DFT results

ordered LaPdSb₀.₅P₀.₅ (space group P6̄m2, #187) by r²SCAN → E_f -1.31 eV atom⁻¹
Y₆GeAs₃S₂ (space group C2/m, #12) by r²SCAN → E_f -1.88 eV atom⁻¹
Sn₂Ti₃Zr₃Si (space group P6̄2m, #189) by r²SCAN → E_f -0.67 eV atom⁻¹
SrGe₂O₅ (space group P1̄, #2) by r²SCAN → E_f -2.25 eV atom⁻¹
ZrTi2Bi (space group Cmcm) by r²SCAN → E_f -0.32 eV atom⁻¹
NbAuAl2 (space group P4/mmm) by r²SCAN → E_f -0.46 eV atom⁻¹
CuZr₂Y (space group Immm, #71) by r²SCAN → E_f -0.04 eV atom⁻¹
LaCuGeN (space group P4/nmm) by r²SCAN → E_f -0.86 eV atom⁻¹
Pt₆Pd₅Mg (space group Immm, #71) by r²SCAN → E_f -0.22 eV atom⁻¹
Al₃Pd₂ (space group I4/mmm, #139) by r²SCAN → E_f -0.72 eV atom⁻¹
Sr2BiTiO6 (space group R-3) by r²SCAN → E_f -2.63 eV atom⁻¹
CsBC₃BrF₉ (space group P2₁3, #198) by r²SCAN → E_f -1.77 eV atom⁻¹
AuCs₃Te (space group P2₁/m, #11) by r2SCAN+rVV10 → E_f -0.86 eV atom⁻¹
KBrCl₆ (space group C2/m, #12) by r2SCAN+rVV10 → E_f -0.69 eV atom⁻¹
CrKP₂SeS₆ (space group C2, #5) by r2SCAN+rVV10 → E_f -0.69 eV atom⁻¹
BiTi₂S (space group R3̄m, #166) by r²SCAN → E_f -0.85 eV atom⁻¹